Relaxed structures from a DFT study of an ordered monolayer of the carboxylic acid C12H24O3 (R-COOH → RCOO* + H*, R = 11-hydroxyundecyl, H* on a surface anion) on bare rutile TiO2(110)

They can include metastable forms, forms that only their symmetry keeps from distorting, and reference structures, such as a clean host or a free molecule. Many lattices were held, and may come from another functional. Learned potentials proposed many of the starting structures, and made any amorphous part.

A slab (12 C, 28 H, 29 O and 12 Ti atoms), relaxed in rev-vdW-DF2 with the first 18 atoms held:
81
Lattice="-6.2106 3.4867 0 -4.7614 -3.4867 0 0 0 48" pbc="T T F"
H -10.278 0.504 1
H -7.898 2.247 1
H -7.152 -0.232 1.433
H -4.771 1.511 1.433
O -8.488 1.582 1.391
O -6.107 3.325 1.391
O -6.676 -0.872 2.001
O -4.296 0.872 2.001
Ti -2.381 -1.743 3.27
O -4.321 -1.591 3.27
O -9.032 -0.152 3.27
Ti -5.486 0 3.27
Ti 0 0 3.27
O -1.94 0.152 3.27
O -6.651 1.591 3.27
Ti -3.105 1.743 3.27
O -6.676 -0.872 4.538
O -4.296 0.872 4.538
O -8.563 1.73 5.314
O -6.185 3.466 5.314
O -4.722 -1.042 6.542
Ti -6.656 -0.885 6.543
O -2.327 0.708 6.545
Ti -9.753 0.858 6.533
O -8.594 -0.731 6.572
O -6.22 1.01 6.577
Ti -7.375 2.603 6.557
Ti -4.272 0.852 6.682
O -10.952 0.003 7.874
O -8.584 1.734 7.875
O -6.646 -0.902 8.542
O -4.248 0.829 8.556
O -1.925 0.133 9.839
O -6.61 1.554 9.763
Ti -8.574 1.722 9.801
Ti -6.164 3.431 9.792
Ti -7.759 -1.757 9.886
O -9.018 -0.169 9.923
Ti -5.515 -0.072 9.894
O -4.276 -1.616 9.953
O -6.656 -0.884 11.074
O -4.301 0.9 11.198
H -4.73 1.552 11.792
O -6.388 3.163 11.833
O -8.277 1.905 11.852
C -7.361 2.57 12.434
H -4.11 -1.008 13.621
C -1.156 -0.79 13.935
H -1.154 0.295 14.142
H -6.377 2.336 14.276
H -8.564 0.948 14.362
C -3.658 -0.826 14.613
C -2.277 -1.488 14.694
H -6.466 -1.018 14.738
H -3.553 0.273 14.714
H -4.573 -2.463 15.681
C -4.561 -1.358 15.728
C -5.999 -0.84 15.727
H -8.184 1.965 15.756
H -5.995 0.26 15.865
H -8.786 -1.123 15.95
H -4.099 -1.119 16.706
H -2.102 0.899 16.665
C -6.843 -1.493 16.827
C -8.273 -0.966 16.921
H -8.251 0.129 17.074
H -6.24 2.352 17.12
H -6.337 -1.347 17.803
H -4.385 0.788 17.887
C -4.339 1.884 18.039
C -5.758 2.449 18.114
H -2.273 -1.141 18.207
H -10.459 0.046 18.326
H -6.714 0.686 18.945
H -3.834 2.049 19.01
C -1.821 -1.135 19.221
C -6.632 1.766 19.166
H -1.781 -0.081 19.559
O -8.824 1.559 20.122
H -6.165 1.853 20.164
H -3.448 -1.457 20.3
